Computed values

| crystal | symmetry | system | theory | result |
|---|---|---|---|---|
| ZnGa4As4S | R3m | - | HISS+SOC | calculated minimum vertical band gap 1.626 eV; hole conductivity effective mass (directional harmonic mean) 0.191 m_e |
| SrAuP | P-6m2 | (11-20) surface plane, 6.4 Å film | HSE | calculated minimum vertical band gap 0.487 eV |
| TiSnPtS6 | Cm | 2D sheet, 1 layer | HSE | calculated minimum vertical band gap 1.779 eV; hole conductivity effective mass (directional harmonic mean) 0.390 m_e |
| La2TaN3O | Immm | (100) surface plane, 9.9 Å film | r2SCAN+rVV10 | calculated minimum vertical band gap 1.167 eV |